First-principles data

Formula, Space group, System, Functional, Remark, Result
TiAl, "P4/mmm, #123", "L10 structure, in uniaxial strain normal to (110), lateral lattice held", DFT (r2SCAN), not checked against measurements; approximate; only a few wavevectors were tested, critical true stress σc (phonon instability occurs first) 13.7 GPa; relative elongation ΔL/L0 at the first loss of stability 9.0 %
FeAl, "Pm-3m, #221", "in shear on (110) along [001], other stresses relaxed", DFT (r2SCAN), "not checked against measurements; a lower, probably false magnetic state was set aside; run without spin, though a magnetic state lies lower at the highest stress; approximate; only a few wavevectors were tested", critical true stress σc (phonon instability occurs first) 19.5 GPa; γ_eng at first instability 14.3 %
CdTe, F-43m, "in biaxial tension in (110), equal strains in the plane, free along its normal", DFT (r2SCAN), not checked against measurements; approximate; only a few wavevectors were tested, critical true stress σc (phonon instability occurs first) 6.01 GPa; biaxial engineering strain at first instability 11.8 %
P, "Cmce, #64", "black-phosphorus-type structure, axes a < c < b, in tension along [010], other stresses relaxed", r²SCAN+rVV10, not checked against measurements; approximate; only a few wavevectors were tested, "ideal strength (true stress, limited by elastic instability) 1.73 GPa; relative elongation ΔL/L0 at the first loss of stability 5.9 %"
ZrN, "Fm-3m, #225", "in biaxial tension in (100), equal strains in the plane, free along its normal", DFT (r2SCAN), not checked against measurements; approximate; only a few wavevectors were tested, critical true stress σc (phonon instability occurs first) 29.7 GPa; biaxial engineering strain at first instability 8.0 %
NiSi2, "Fm-3m, #225", "fluorite-type structure, in shear on (001) along [110], other stresses relaxed", DFT (r2SCAN), not checked against measurements; approximate; only a few wavevectors were tested, "ideal strength (true stress, limited by elastic instability) 19.0 GPa; γ_eng at first instability 31.2 %"
Ni3Si, "Pm-3m, #221", "L12 structure, in tension along [110], other stresses relaxed", DFT (r2SCAN), not checked against measurements; approximate; only a few wavevectors were tested, critical true stress σc (phonon instability occurs first) 9.35 GPa; relative elongation ΔL/L0 at the first loss of stability 3.7 %